Calculated properties

DFT (r2SCAN) run on alpha-Zn₃P₂ (space group P4₂/nmc), Cl on the P site (site 1 of 3), 1/16 substitution finished: a-axis lattice constant = 8.096 Å, unit-cell edge length c = 11.31 Å, ⟨d_NN⟩ (dopant site, 4-fold coordination) = 2.618 Å, change in average atomic volume = 1.371 %
DFT (r2SCAN) run on orthorhombic RuB₂, Sn on the Ru site, 1/8 substitution finished: a-axis lattice constant = 2.885 Å, b-axis lattice constant = 4.707 Å, unit-cell edge length c = 4.094 Å, ⟨d_NN⟩ (dopant site, 8-fold coordination) = 2.344 Å, change in average atomic volume = 3.232 %